Calculated properties

formula  space group  case  method  result
Zn3Zr3N  Fd-3m  -  r2SCAN  formation energy from the elements -0.85 eV atom⁻¹
Ga5PAs3Sb(11-20) surface  R3m  6.1 Å film  WC  electron affinity 4.72 eV